{"formula": "LaPtGe(110) surface", "sg": "I4_1md", "case": "7.5 Å thick film", "xc": "r2SCAN+SOC", "work function [eV]": 3.54}
{"formula": "Ta2Ga3(100) surface", "sg": "P4/m", "case": "9.5 Å thick film", "xc": "DFT (PBEsol)", "work function [eV]": 4.28}
{"formula": "W2GeSi3", "case": "(010) film, about 12 Å thick ({110} on the underlying tetragonal axes)", "xc": "r2SCAN+SOC", "work function [eV]": 4.33}
{"formula": "tetragonal tungsten disilicide(001) surface", "sg": "I4/mmm", "case": "3.9 Å thick film", "experimental value": "WSi2 (I4/mmm): work function 4.62 eV", "xc": "PW91", "work function [eV]": 4.53}
{"formula": "NbWO4", "case": "(100) film, t_film ≈ 11 Å, surface ∥ parent {110}_tet, S replacing the outermost O", "xc": "DFT (r2SCAN)", "work function [eV]": 5.04}
{"formula": "PdSeS", "sg": "Pca21", "case": "(010) surface, 17.1 Å film", "xc": "DFT (r2SCAN)", "work function [eV]": 4.42}
{"formula": "W2MoSi6(001) surface", "sg": "C222", "case": "19.9 Å thick film", "xc": "DFT (r2SCAN)", "work function [eV]": 4.24}
{"formula": "TaSiAs(100) surface", "sg": "P4/nmm", "case": "3.5 Å thick film", "xc": "DFT (PBEsol)", "work function [eV]": 4.85}
{"formula": "MnFe3", "sg": "Cmmm", "case": "(010) surface, 5.9 Å film", "xc": "PW91", "remark": "doubtful", "work function [eV]": 4.72}
{"formula": "Si2CGe(11-20) surface", "sg": "R3m", "case": "8.3 Å thick film", "xc": "revPBE+D3(BJ)", "work function [eV]": 4.29}
{"formula": "PtNiSi2", "case": "(010) film, ≈11-Å-thick layer with the outermost Si substituted by Al, indices in the ordered crystal's lattice basis", "xc": "vdW-DF-cx", "work function [eV]": 4.09}
{"formula": "NbWS2Se2", "sg": "Cm", "case": "sheet, 2 ML", "xc": "optB88-vdW", "remark": "doubtful", "work function [eV]": 6.03}
{"formula": "Bi2Se3 (bismuth selenide)", "case": "antimony atom occupying a selenium lattice site (Sb_Se) (3-fold site) in a sheet, with 8.33% antimony", "xc": "PBE+D4", "remark": "doubtful", "work function [eV]": 5.45}
{"formula": "Cs2GeCS(11-20) surface", "sg": "P-6m2", "case": "7.1 Å thick film", "xc": "DFT (PBE)", "remark": "doubtful: the cells may differ in a second way, such as a distortion that only some of them made, so their differences needn't come from the stated change", "work function [eV]": 3.56}
{"formula": "SrLa(11-20) surface", "sg": "P-6m2", "case": "7.7 Å thick film", "xc": "DFT (PBE)", "work function [eV]": 2.64}
{"formula": "Mg3Sn", "sg": "P63/mmc", "case": "(0001) surface, 10.4 Å film", "xc": "DFT (PBEsol)", "work function [eV]": 3.70}
{"formula": "Pb2SSe", "sg": "R-3m", "case": "(11-20) surface, 6.4 Å film", "xc": "DFT (PBE)", "work function [eV]": 4.10}
{"formula": "ReCoP(010) surface", "sg": "Pnma", "case": "3.8 Å thick film", "xc": "DFT (PBE)", "work function [eV]": 5.08}
{"formula": "TiAl4(11-20) surface", "sg": "R-3m", "case": "7.3 Å thick film", "xc": "DFT (r2SCAN)", "work function [eV]": 3.78}
{"formula": "AuAgIn(11-20) surface", "sg": "R3m", "case": "6.2 Å thick film", "xc": "DFT-LDA", "work function [eV]": 4.45}
{"formula": "AuPdSn2(11-20) surface", "sg": "P-3m1", "case": "8.4 Å thick film", "xc": "DFT-LDA", "work function [eV]": 4.77}
{"formula": "Ti3SnS8", "sg": "P-3m1", "case": "sheet, 1-layer slab", "xc": "optB88-vdW", "work function [eV]": 6.49}
{"formula": "InZrCN", "case": "(110) film, ≈9-Å-thick layer with the outermost In substituted by Al, indices in the ordered crystal's lattice basis", "xc": "DFT (PBE)", "work function [eV]": 3.95}
{"formula": "TaReS2Te2(110) surface", "sg": "Imm2", "case": "10.2 Å thick film", "xc": "DFT (PBE)", "work function [eV]": 4.67}